We ran PBEsol on rhombohedral Ag3Al [R-3m] (remark: doubtful) and found that its density of states within about 0.2 eV of the Fermi level is 0.252 states/eV per atom and its mean Fermi velocity is 9.982 10⁵ m/s.

When tetragonal P2Ru2Y [I4/mmm] is calculated with optB88-vdW, the energy of formation is -1.00 eV per atom.

We ran r2SCAN+SOC on monoclinic IrSnTe4 [C2/m] and found that its calculated band gap is 0.00 eV.

We ran r2SCAN on rhombohedral Cd3Se7Zn4 [R3m] (+1% biaxial strain in the (0001) plane) and found that its volume is 25.6 Å³ per atom.

We ran GW (G0W0@HSE06) on hexagonal AlIn3O6 [P-6m2] (+1.6% uniaxial strain along [11-20]) and found that its calculated band gap is 3.30 eV.

We ran PBEsol on Sc4BiSb3Te4 [I4mm] and found that its density of states within about 0.4 eV of the Fermi level is 0.461 states/eV per atom, its shear modulus (Hill average) is 30.05 GPa, its Young's modulus (Hill average) is 75.84 GPa, its elastic constant C11 is 139.3 GPa, its elastic constant C12 is 11.44 GPa and its elastic constant C13 is 17.28 GPa.

We ran r2SCAN on CuCNSe [P63mc] (on the lattice of CuCNS) and found that its static permittivity is 6.1.

When orthorhombic Se2TeZn3 [C222] is calculated with PBEsol (remark: without LO-TO splitting), the top optical phonon is 218 cm⁻¹.

We ran LDA on tetragonal Al4CuRu3 [P4/mmm] and found that its density of states within about 0.2 eV of the Fermi level is 0.355 states/eV per atom.

We ran PET-OMat-S (machine-learned potential) on hexagonal CaH6LuNa [P-6] and found that its volume is 10.9 Å³ per atom.

We ran PBEsol on Ta3NbPd8 [C2/m] (remark: without LO-TO splitting) and found that its top optical phonon is 217 cm⁻¹.

We ran HSE06 on monoclinic Br2O2Pb4S [C2/m] and found that its calculated smallest direct gap is 2.499 eV.

We ran mBEEF on LaRh2Ge2 [I4/mmm] and found that its density of states within about 0.2 eV of the Fermi level is 0.449 states/eV per atom.

When hafnon (HfO4Si) (+2% biaxial strain in the (110) plane, other dimensions held) is calculated with PBEsol, the lowest optical phonon at the zone centre (negative if imaginary) is 137.2 cm⁻¹.

We ran HSE06 on AlNb2GaSb2 [P-4m2] and found that its calculated band gap is 0.00 eV.

Measurements on Nb (phase not stated) find a band gap of 0 eV (a metal, no gap). When orthorhombic Nb [Fddd] is calculated with PBEsol+SOC, the calculated band gap is 0.00 eV.